Computed values

When the gas-phase dissociation BCl(NMe2)2 → B(NMe2)2 + Cl is calculated with ωB97M-V//ωB97X-D3(BJ) (remark: not checked against measurements), the bond dissociation energy at 0 K is 5.32 eV.
We ran DFT-r2SCAN on interstitially incorporated Cu in H-containing amorphous SiBCN (8% H) (q = +2, average of the lowest-energy sites of the cells) (remark: the glass is a bond-switching model; the guest binds to a flaw of the glass in some cells; an electronic state is unsure) and found that its Bader effective charge of Cu, positive for electron loss is 0.53 e and its total magnetic moment is 1 Bohr magnetons.
We ran DFT-PBEsol on wurtzite GaN with Zn on 6.25% of the cation sites and compensating vacancies on 2.08% of the N sites (stress-free, one quasi-random Ga45Zn3N47 cell, lowest unconstrained path found for polarization reversal in 48 formula units) (remark: not checked against measurements) and found that its ferroelectric switching barrier is 103.0 meV per formula unit.
When a 3-layer stack of H-MoTe2 in AbA BcB CaC stacking (stacking notation starts at the bottom, capitals mark anions) is calculated with r2SCAN+rVV10 (remark: not checked against measurements), the atom-averaged electrostatic potential of layer 2 minus that of layer 1 (counting from the bottom) is -45.1 mV, the charge transfer (CT) in electrons from lower layer 1 to upper layer 2 is 1.45 ×10¹² cm⁻², the atom-averaged electrostatic potential of layer 3 minus that of layer 2 (counting from the bottom) is -57.3 mV and the charge transfer (CT) in electrons from lower layer 2 to upper layer 3 is 1.64 ×10¹² cm⁻².
We ran DFT-r2SCAN on an O atom (bonded to 1 In and 3 Zn; to 1 In and 4 Zn without the defect; 2.80 Å from the defect) at an O vacancy holding one H (charge +1; as H on metal; the missing O was bonded to 2 In and 2 Zn; nearest metals Zn at 1.8 Å, In at 2.2 Å, In at 2.4 Å, Zn at 2.6 Å and Zn at 3.0 Å) in amorphous indium-zinc oxide (1:3 In:Zn) (remark: such values missed their lab check; a learned potential made the glass; the sign means little, as η is near 1) and found that its nuclear quadrupole coupling constant C_Q of ¹⁷O is 3.68 MHz and its electric-field-gradient (EFG) asymmetry η is 0.98.
When the reaction N-H* + MoO2Cl2 → N-MoO2Cl* + HCl on AlN(0001) surface terminated by NH2 on three quarters of the top Al and by NH3 on the remaining quarter (surface cell area 1.00 nm², p = 10 Pa) is calculated with transition-state theory on optB88-vdW//r2SCAN+rVV10 (remark: r2SCAN+rVV10 missed its lab check on sticking probabilities; a higher saddle may lie on the way; a lower path may exist; other bonds change too; the polar slab has an unscreened field; the saddle may be that of another motion), the log10 of the reaction probability at 250 °C is -6.0.
When the gas-phase dissociation MoF3(NH2) → MoF2(NH2) + F is calculated with ωB97M-V//ωB97X-D3(BJ) (remark: not checked against measurements), the bond dissociation energy at 0 K is 4.57 eV.
We ran r2SCAN+rVV10 on a surface Si atom (bonded to 3 Si, and to Si of the adsorbate; level with the adsorbate-free surface's top heavy atom) beside the adsorbed product of the step Si-H* + SiH2I2 → Si-SiH2I* + HI on H–Si(100)(2×1) with one Si–H bond per dimer atom (θ = 0.85 nm⁻²) (remark: the product may have lower forms) and found that its smallest bond length d(Si–Si) is 2.36 Å, its longest Si–Si bond is 2.41 Å and its Si–Si bond length to the adsorbate is 2.34 Å.
When the reaction Hf(NMe2)4 → Hf(NMe2)3* + NMe2* (Hf(NMe2)4 = tetrakis(dimethylamido)hafnium) at a full inhibitor layer of butyl(dimethylamino)dimethylsilane (bound by SiMe2(nBu)(NMe2) → SiC8H20N* + ½ H2; 1.3 per nm²) on clean (111) surface of copper (surface cell area 1.48 nm², p = 10 Pa) is calculated with transition-state theory on rev-vdW-DF2//r2SCAN+rVV10 (remark: not checked against measurements; an unconfirmed saddle; the inhibitors move aside, over an unknown barrier; with estimated vibrations), the log10[k(250 °C)/s⁻¹] for the adsorbed precursor state reacting is -2.1.
We ran r2SCAN molecular dynamics on one impact of a neutral 25 eV Ar atom on NH2- and NH-terminated a-Si3N4 (rearranged structure) (incident along the normal, aimed at a point 0.1 Å from the middle of the widest gap between the top atoms, on a line that passes 1.87 Å from H 2.1 Å below the top and 0.54 Å from N 3.1 Å below the top, slab at 0 K) (remark: not checked against measurements; the total energy wasn't well conserved; one trajectory, not a mean; a learned potential made the glass) and found that its kinetic energy of the reflected argon atom is 3.64 eV and its final-to-initial energy ratio of scattered Ar is 14.6 %.
We ran rev-vdW-DF2//r2SCAN+rVV10 on the reaction O-H* + O-Hf(C5H5)(NMe2)2* → (O)2Hf(C5H5)(NMe2)* + HNMe2 (later ligand exchange; following O-H* + HfCp(NMe2)3 → O-Hf(C5H5)(NMe2)2* + HNMe2; the grafted Hf is bonded to two O of the surface) on hydroxylated monoclinic ZrO2(-111) with 4.5×10¹⁴ cm⁻² bridging OH groups (1.33 nm² supercell) (remark: not checked against measurements) and found that its reaction energy to the separated products is 0.31 eV, its reaction energy to separated products at the most favourable site found is 0.04 eV, its reaction energy, final state = products on the surface before desorption is -0.07 eV and its ΔE_des of the gaseous product is 0.37 eV.
We ran scalar-relativistic CCSD(T) on a free pair of neutral bromine and rubidium atoms (lowest-lying state found, unrestricted orbitals) (remark: unlike r2SCAN's) and found that its Nα − Nβ at R = 1.2 Å is 0.00.
When the aqueous equilibrium [Ga(H2O)6]³⁺ + C3H5O3⁻ ⇌ [Ga(C3H5O3)(H2O)4]²⁺ + 2 H2O (ligand, in any protonation state: L-lactate) is calculated with r2SCAN-D4/SMD//B3LYP-D4 with no outer waters (remark: the same calculation in ωB97M-V/SMD missed its lab check; the method's mean absolute error on like measurements is 8.8 log units), the decadic logarithm of the complexation constant at 25 °C is 12.4.
We ran optB88-vdW//rev-vdW-DF2 on MoO2 on Si-terminated h-MoSi2(10-11) (remark: the same calculation in rev-vdW-DF2 missed its lab check) and found that its chemisorption or physisorption energy (negative if bound) is -6.05 eV and its formation energy E_f with respect to solid molybdenum and gaseous H2O and H2 is -2.07 eV.
When the reaction O-[C3H9Si]* + MoCl5 → O-MoCl4* + [C3H9Si]Cl at a full inhibitor layer of (dimethylamino)trimethylsilane (bound by SiMe3(NMe2) + H* → SiC3H9* + C2H7N; 2.7 per nm²) on amorphous Al2O3 surface bearing 7.2 OH groups per nm² (surface cell area 1.11 nm², p = 10 Pa) is calculated with transition-state theory on rev-vdW-DF2//r2SCAN+rVV10 (remark: not checked against measurements; one patch of a glass that a learned potential made; the slab has a lower form; with estimated vibrations), the log10[k(400 °C)/s⁻¹] for the adsorbed precursor state reacting is 0.4.
When the etch step CH3Cl(g) → CH3 (on 1 O) + Cl (on 2 In) (CH3Cl breaking its C-Cl bond) on bare (111) surface of cubic bixbyite In2O3 (cell area 1.78 nm²) is calculated with r2SCAN+rVV10 (remark: not checked against measurements), the energy barrier from the adsorbed reactants to the transition state is 1.55 eV, the ΔE‡ measured from the separated reactants is 0.72 eV and the reverse barrier is 2.70 eV.
We ran optB88-vdW//r2SCAN+rVV10 on the reaction O-H* + EtI → O-C2H5* + HI (EtI = iodoethane) on methylated amorphous SiO2 as a model for SiOCH, with 2.8 Si–CH3 nm⁻² and 1.4 OH nm⁻² (surface cell area 1.45 nm²) (remark: r2SCAN+rVV10 missed its lab check on barriers; one patch of a glass that a learned potential made; the slab may have a lower form) and found that its Ea from the adsorbed state is 2.06 eV and its transition-state energy referenced to the reactants at infinite separation is 1.33 eV.
When cubic SiC (3C, F-43m) with 3.7% of the silicon atoms replaced by indium (1.8×10²¹ cm⁻³) (neutral dopants arranged periodically, fixed undoped r2SCAN cell, without spin-orbit interaction) is calculated with TASK on r2SCAN geometries (remark: not checked against measurements; its carriers are neither clearly free nor bound; the valence band edge is ill-defined), the doping-induced energy shift of the lowest VBM sublevel, minority spin is -0.292 eV, the spectral weight of the lowest-lying minority-spin level derived from the valence-band edge is 52 %, the energy shift on doping of the second-lowest component of the split valence band maximum in the minority-spin channel is 0.488 eV and the spectral weight of the second-lowest-energy component of the split valence band maximum in the minority-spin channel is 44 %.
We ran DFT-HSE06 on free-standing 2H-MoS2 monolayer with N replacing one S atom and a neighbouring S atom missing from the same plane (remark: such sites, shapes and spins missed their lab check) and found that its shortest N–Mo interatomic distance at charge +1 is 1.94 Å, its Bader charge of the N atom in charge state +1 is -1.13 e, its overall spin moment when the charge is 0 is 1 Bohr magnetons, its shortest N–Mo interatomic distance at charge 0 is 1.93 Å, its Bader charge of the N atom in charge state 0 is -1.14 e and its overall spin moment when the charge is -1 is 0.0 Bohr magnetons.
When N on O's site in amorphous In-Ga-Zn oxide (In:Ga:Zn = 5:1:3) (mean over sites) is calculated with DFT-r2SCAN (remark: a learned potential made the glass; not checked against measurements, and a related check on crystals missed; a single hole may be bound too weakly), the defect correlation energy U_eff is 0.33 eV.
When the saddle point for the gas-phase MoO2Cl2 + AlH3 → MoH(O)2Cl + AlH2Cl ligand-exchange reaction (singlet channel, step 2 out of 2) is calculated with ωB97X-D3(BJ), the magnitude of the imaginary wavenumber is 252 1/cm, the length of the additional Mo-Al bond between the two reactants is 2.96 Å, the Mo–Al Mayer BO (additional inter-reactant bond) is 0.18, the length of the additional O-Al bond between the two reactants is 2.59 Å, the O–Al Mayer BO (additional inter-reactant bond) is 0.15 and the sum of Hirshfeld atomic charges Σq over the fragment from reactant 1 is -0.06 e.
When the O atom (of those within 4 Å) whose 1s level changes most at an O vacancy (charge 0) in amorphous gallium-zinc oxide (5:1 Ga:Zn) is calculated with HSE06 ΔSCF on r2SCAN geometries (remark: not checked against measurements; a learned potential made the glass), the average O 1s binding energy shift of 7 sites with respect to the O average in the defect-free film is -0.64 eV, the O 1s core-level binding energy shift relative to the O average in the defect-free film (minimum over 7 sites) is -1.43 eV, the O 1s binding energy minus its mean over O atoms in the defect-free film, highest of 7 sites is -0.06 eV and the site-to-site variation (1σ) in the O 1s core-level shift across 7 sites is 0.55 eV.
We ran DFT (LDA) on rutile TiO2 with 2 Al for Ti and 1 O vacancy in 24 formula units (lowest arrangement found, stress-free, space group Amm2, the ideal rutile cell's axes a ≤ b) (remark: the same calculation in r2SCAN+rVV10 missed its lab check; functionals disagree on whether it's polar; the cell is polar, so this may be a frozen ferroelectric's response; undoped rutile TiO2 comes out much too soft) and found that its a-axis soft-mode frequency is 79 1/cm, its b-axis soft-mode frequency is 79 1/cm, its polar soft-mode frequency ωSM along c is 71 1/cm, its a-axis soft-mode contribution normalized to the a-axis ionic dielectric constant is 0.10, its fraction of the b-axis ionic permittivity due to the soft mode is 0.10 and its soft-mode fraction of the ionic dielectric tensor component ε_ion,cc is 0.50.
We ran HSE06 on r2SCAN+rVV10 geometries on HfO2:Ti (Pca2₁, Ti on 6.25% of cation sites) ((111) epitaxial film, biaxial strain of +2%, alloy modelled by one Hf30Ti2O64 SQS, spatially uniform switching via a tetragonal structure) (remark: not checked against measurements; the tetragonal structure is distorted) and found that its ferroelectric switching barrier is 62.1 meV per formula unit.